Computed values

* tetragonal KGaPb₂ [P4/mmm]: r2SCAN+rVV10 enthalpy of formation -0.14 eV per atom
* rhombohedral Ba₂SnH₆ [R3̄m]: r2SCAN meta-GGA enthalpy of formation -0.14 eV per atom
* orthorhombic Mn₂FeB₄ [Immm]: r2SCAN meta-GGA enthalpy of formation -0.28 eV per atom
* Bi2InAlSe6 [R3m]: optB86b-vdW enthalpy of formation -0.49 eV per atom
* LaOs3B2 [P6/mmm]: r2SCAN meta-GGA enthalpy of formation -0.29 eV per atom
* hafnium indium carbide MAX phase: DFT (PBEsol) enthalpy of formation -0.77 eV per atom
* SrIrAs [Pnma]: r2SCAN+rVV10 enthalpy of formation -0.75 eV per atom
* monoclinic Hg₂Si₂O₅ [C2]: HSE06 hybrid DFT enthalpy of formation -2.01 eV per atom